First-principles data

According to RPBE + transition-state theory with r²SCAN vibrations, the Zr adatom on Si-terminated C49 ZrSi2(130) (ideal cut, lowest-energy termination) (remark: the same calculation in r2SCAN missed its lab check on pure metals' adatoms; its lowest form is Si vacancy plus Si adatom plus Zr adatom; a lower path may exist; may depend on the cell's size; uses lower magnetic states in which it wasn't relaxed; this ideal face wouldn't be stable in equilibrium) has a log10 of the defect's own diffusion coefficient in cm²/s at 300 °C (across [001]) of -21.7, a log10 of the surface mass-transport diffusivity δD in cm³/s at 100 °C (across [001], stoichiometric crystal) of -62.1, a log10 of the surface mass-transport diffusivity δD in cm³/s at 300 °C (across [001], stoichiometric crystal) of -43.1 and a log10 of the surface mass-transport diffusivity δD in cm³/s at 400 °C (across [001], stoichiometric crystal) of -37.8.